Cu3ZnN (Pm-3m) by r2SCAN → electronic density of states near the Fermi level (within about 0.2 eV) 0.407 states/eV per atom, Drude ħω_p (rms average over x, y and z) 4.590 eV, direction-averaged ρλ 13.75 10⁻¹⁶ Ω m²
Cd4LaY (F-43m), keeping the Mg4LaY lattice by PBEsol → lowest optical phonon frequency at Γ (imaginary shown as negative) 50.40 cm⁻¹
MgInAlTe4 (I-4), -2% uniaxial strain along [100] by r2SCAN → lowest optical phonon frequency at Γ (imaginary shown as negative) 55.15 cm⁻¹, mean clamped-ion dielectric constant 6.990, directionally averaged long-wavelength refractive index 2.644
In3BO3 (P6_3/m) by MACE-MPA-0+D3(BJ) (machine-learned potential) (remark: doubtful: it relaxed to a cell whose proportions differ from the given one's by over 8%) → formation energy from the elements -1.5 eV atom⁻¹